Computed values

| Formula | Case | Theory | Defect formation energy ΔHD,q (q = +2, EF = EV) [eV] | Defect formation energy ΔHD,q (q = 0, EF = EV) [eV] | Defect formation energy ΔHD,q (q = -1, EF = EV) [eV] | Defect formation energy ΔHD,q (q = -2, EF = EV) [eV] | Defect formation energy ΔHD,q (q = -4, EF = EV) [eV] |
|---|---|---|---|---|---|---|---|
| zircon-type CeSiO4 | Ce vacancy defect (Vac_{Ce}), in the growth that favours it most | r2SCAN with HSE06 band edges | 8.68 | 9.43 | 10.76 | 11.84 | 14.59 |